DFT results

Calculations on FeCo5Al4 (P4/mmm) (at p = 5 GPa) with PBEsol yield a spectral reflectance at 589 nm of 56.43 %, a refractive index at a wavelength of 193 nm of 2.108 and an imaginary refractive index (193 nm) of 2.077.
With HISS, we obtain for UPd2Si2 (I4/mmm) a DOS near EF (about ±0.4 eV) of 0.511 states/eV per atom and a maximum local spin moment of 2.553 μB. Experimentally, UPd2Si2 (I4/mmm) has an ordered moment of 2 μB (ThCr2Si2 type, for U).